First-principles data

tetragonal CoNiSi4 in P4/nmm ((2,2) superlattice) was studied in DFT (r2SCAN), where its density of electronic states g(E) within roughly 0.4 eV on either side of the Fermi level equals 0.177 states/eV per atom.

Within PBE+D3(BJ), trigonal HfTiSe2TeS in P3m1 ((2,2) superlattice) (remark: doubtful) is found to have a density of electronic states g(E) within roughly 0.4 eV on either side of the Fermi level of 0.327 states/eV per atom.

Within MS2, hexagonal Mg2AuAgZnCd in P-6m2 ((1,1) superlattice) is found to have a density of electronic states g(E) within roughly 0.4 eV on either side of the Fermi level of 0.271 states/eV per atom.

Within DFT (r2SCAN), WVSe2Te2 in P3m1 is found to have a density of electronic states g(E) within roughly 0.4 eV on either side of the Fermi level of 0.218 states/eV per atom, a degree of spin polarisation around EF of -12.76 % and a maximum spin magnetic moment on a single atom of 1.079 μ_B.

Within DFT (PBEsol), orthorhombic W2VCrN4 in Pmm2 ((2,2) superlattice) is found to have a density of electronic states g(E) within roughly 0.4 eV on either side of the Fermi level of 0.550 states/eV per atom.

Within DFT (r2SCAN), Zr2CS MAX phase is found to have a density of electronic states g(E) within roughly 0.4 eV on either side of the Fermi level of 0.234 states/eV per atom.

Within DFT (r2SCAN), triclinic TaNbTiCN2 in P1 ((2,2) superlattice) is found to have a density of electronic states g(E) within roughly 0.4 eV on either side of the Fermi level of 0.406 states/eV per atom.

Within DFT (LDA), monoclinic HfZrTaNbSe8 in Pm ((2,2) superlattice) is found to have a density of electronic states g(E) within roughly 0.4 eV on either side of the Fermi level of 0.448 states/eV per atom.

orthorhombic MoWB8 in Pmmm ((1,1) superlattice) was studied in WC, where its density of electronic states g(E) within roughly 0.4 eV on either side of the Fermi level equals 0.101 states/eV per atom.

fcc Ca in Fm-3m was studied in PBE+D3, where its density of electronic states g(E) within roughly 0.4 eV on either side of the Fermi level equals 1.187 states/eV per atom.

Within DFT (PBEsol), hexagonal LuIr3B2 in P6/mmm is found to have a density of electronic states g(E) within roughly 0.4 eV on either side of the Fermi level of 0.327 states/eV per atom.

trigonal SnPtSSeTe2 in P3m1 ((1,1) superlattice) was studied in PBE+D3(BJ), where its density of electronic states g(E) within roughly 0.4 eV on either side of the Fermi level equals 0.394 states/eV per atom.

HfScN2 in P4/nmm (4 + 4 superlattice) was studied in DFT (LDA), where its density of electronic states g(E) within roughly 0.4 eV on either side of the Fermi level equals 0.196 states/eV per atom.

Within DFT (r2SCAN), trigonal Ga2AlInN2As2 in P3m1 ((1,1) superlattice) is found to have a density of electronic states g(E) within roughly 0.4 eV on either side of the Fermi level of 0.173 states/eV per atom.

tetragonal Fe4PdPtNi2 in P4/mmm ((1,1) superlattice) was studied in WC, where its density of electronic states g(E) within roughly 0.4 eV on either side of the Fermi level equals 0.804 states/eV per atom, its degree of spin polarisation around EF equals -27.60 % and its maximum spin magnetic moment on a single atom equals 2.761 μ_B.

orthorhombic MnCrN2F2 in Cmmm ((1,1) superlattice) was studied in MS2, where its density of electronic states g(E) within roughly 0.4 eV on either side of the Fermi level equals 0.176 states/eV per atom, its degree of spin polarisation around EF equals 99.56 % and its maximum spin magnetic moment on a single atom equals 3.285 μ_B.

Within vdW-DF-cx, orthorhombic Pt2GeSi in Pmc21 is found to have a density of electronic states g(E) within roughly 0.4 eV on either side of the Fermi level of 0.259 states/eV per atom.

Within DFT (PBEsol), cubic Ta2MoCo in Fm-3m is found to have a density of electronic states g(E) within roughly 0.4 eV on either side of the Fermi level of 0.723 states/eV per atom, a degree of spin polarisation around EF of 26.28 % and a maximum spin magnetic moment on a single atom of 0.960 μ_B.

orthorhombic HfZrV2Si2Ge2 in Pmm2 ((1,1) superlattice) was studied in DFT (LDA), where its density of electronic states g(E) within roughly 0.4 eV on either side of the Fermi level equals 0.769 states/eV per atom.

VCoCuAl in P4mm was studied in DFT (PBE), where its density of electronic states g(E) within roughly 0.4 eV on either side of the Fermi level equals 0.845 states/eV per atom, its degree of spin polarisation around EF equals -1.93 % and its maximum spin magnetic moment on a single atom equals 0.548 μ_B.

Within DFT (r2SCAN), orthorhombic Pd2GeSi in Pmn21 is found to have a density of electronic states g(E) within roughly 0.4 eV on either side of the Fermi level of 0.282 states/eV per atom.

Within DFT (r2SCAN), cubic BaTaO3 in Pm-3m (remark: doubtful) is found to have a density of electronic states g(E) within roughly 0.4 eV on either side of the Fermi level of 0.227 states/eV per atom.

Within WC, rhombohedral LaYCF in R3m ((1,1) superlattice) is found to have a density of electronic states g(E) within roughly 0.4 eV on either side of the Fermi level of 0.348 states/eV per atom.

Within DFT (PBEsol), tetragonal Mn6Zn2CN in P4/mmm is found to have a density of electronic states g(E) within roughly 0.4 eV on either side of the Fermi level of 0.958 states/eV per atom, a degree of spin polarisation around EF of -21.15 % and a maximum spin magnetic moment on a single atom of 1.730 μ_B.